r2SCAN+SOC run on PtPd4Cu3 (Pmma), neutral Pt vacancy, 32-atom cell, from the pure elements (remark: doubtful: it includes the strain energy of another functional's geometry) finished: defect formation energy = 1.45 eV
r2SCAN run on FrNa2S4Sb (No. 121), neutral sodium vacancy, 32-atom cell, chemical potentials of the pure elements finished: defect formation energy = 3.84 eV
r2SCAN+D3(BJ) run on Sr2Zn4AlGe3 (P-4m2), neutral Sr vacancy, 30-atom cell, from the pure elements finished: defect formation energy = 3.38 eV
r2SCAN+SOC run on CaCuLaTe3 (No. 63), neutral calcium vacancy, 36-atom cell, chemical potentials of the pure elements (remark: doubtful: it includes the strain energy of another functional's geometry) finished: defect formation energy = 4.42 eV
PBEsol run on NbMn2 (P63/mmc), neutral Mn vacancy (site 1 of 2), 36-atom cell, Nb-rich finished: defect formation energy = 2.37 eV
r2SCAN run on TiPd5Sb (P4/mmm), neutral Pd-on-Sb antisite, 28-atom cell, from the pure elements finished: defect formation energy = 0.47 eV
LDA run on Sn2Si2Ge3 (P1), neutral Si vacancy (site 3 of 4), 42-atom cell, from the pure elements (remark: doubtful: it includes the strain energy of another functional's geometry) finished: defect formation energy = 2.36 eV
HSE06 run on CdCl2O2PbSr (No. 8), neutral lead-on-cadmium antisite, 28-atom cell, chemical potentials of the pure elements (remark: doubtful: it includes the strain energy of another functional's geometry) finished: defect formation energy = 0.98 eV
rev-vdW-DF2 run on 2H-NbSe2, neutral selenium vacancy, Se-rich case, periodic cell with 24 atoms finished: defect formation energy = 2.39 eV
PBEsol run on Mo2Nb3W (No. 65), neutral niobium-on-molybdenum antisite, 24-atom cell, chemical potentials of the pure elements finished: defect formation energy = 0.21 eV
LDA run on AlN6Sc5 (No. 47), neutral interstitial oxygen atom, 48-atom cell, chemical potentials of the pure elements (remark: doubtful: it includes the strain energy of another functional's geometry) finished: defect formation energy = -0.99 eV
LDA run on Pt3SnSr2 (No. 166), neutral strontium vacancy, 24-atom cell, chemical potentials of the pure elements (remark: doubtful: it includes the strain energy of another functional's geometry) finished: defect formation energy = 2.09 eV